Calculated properties

Within rVV10, PtNO2F6 (Cmmm) (remark: without LO-TO splitting) is found to have a highest Γ-point phonon frequency of 2312 cm^-1.

Na3MnH6 (R-3) (-3.6% biaxial strain in the (11-20) plane, other dimensions held) was studied in r2SCAN meta-GGA, where its maximum spin magnetic moment on a single atom equals 1.651 μ_B, its E<sub>strained</sub> − E<sub>unstrained</sub> equals 8.100 meV/atom and its average in-plane stress (σ<sub>xx</sub> + σ<sub>yy</sub>)/2 (tensile > 0) equals -3.556 GPa.